4H-SiC, pair made of a carbon-on-silicon antisite defect and a vanadium atom occupying a silicon lattice site, kk configuration on the Si sublattice in 4H, 0 charge state, total spin 1/2, near-C1 symmetry by r2SCAN on HSE06 geometries => total spin population on the C atoms -0.04 electrons, total spin population on the Si atoms 0.07 electrons, total spin population on the V atoms 0.97 electrons